| Compound | Space group | Case | Theory | Remark | Result |
|---|---|---|---|---|---|
| LiPdH | P4/mmm, no. 123 | r2SCAN-optimized geometry | LAK + Boltzmann transport with a constant mean free path | not checked against measurements | transverse orbital magnetoresistance ratio averaged over three axes for field times mean free path of 100 T nm 0.16 %; transverse orbital magnetoresistance ratio averaged over three axes for field times mean free path of 1000 T nm 8.7 %; longitudinal orbital MR (three-axis average, field × mean free path = 100 T nm) 0.014 %; longitudinal orbital MR (three-axis average, field × mean free path = 1000 T nm) 0.76 % |
| α-quartz silica | - | Ga_Si-H_i, charge +1, spin 1/2, about C1 symmetry, nucleus: O with 2 Si at 1.58 to 1.64 Å, 2.56 Å from the atom with the most spin | PBEsol on HSE06 geometries | HSE06, which gave the structure, may spread the hole too far | isotropic part of the ¹⁷O hyperfine tensor -1.31 MHz; anisotropic part b of the ¹⁷O hyperfine interaction (A∥ = a_iso + 2b) -11.2 MHz; oxygen-17 quadrupole coupling constant (QCC) -4.75 MHz; local spin population from Voronoi analysis 0.067 electrons |
| MoSe2/WSe2/MoSe2 trilayer with AbA BcB AbA stacking (bottom to top) | - | registry given bottom first, anions in caps, strained to a shared lattice constant a | optB86b-vdW | not checked against measurements | valence band edge referenced to the upper vacuum level -5.131 eV; EC − E_vac,top -4.077 eV |
| antipolar Pbca-Hf0.5Zr0.5O2 with 3.12% of the host cations replaced by tellurium | - | relaxed lattice parameters and positions (zero stress), one Zr16Hf15TeO64 SQS, no configurational averaging | DFT-r2SCAN | not checked against measurements | min(apc, bpc, cpc) 5.037 angstrom; intermediate axis length of the pseudocubic unit cell 5.091 angstrom; longest cell edge in the pseudocubic setting 5.258 angstrom |